When a Li–Ti defect pair (Li_i–Ti_Hf) in monoclinic hafnium oxide [P21/c] (charge 0, spin 1/2, about C1 symmetry, nucleus: O with 1 Ti at 2.02 Å and 2 Hf at 2.03 Å, 2.02 Å from the atom with the most spin) is calculated with r²SCAN on HSE06 geometries, the quadrupole coupling eQVzz/h of ¹⁷O is 0.77 MHz and the net spin on the atom (in its Voronoi cell) is 0.014 electrons.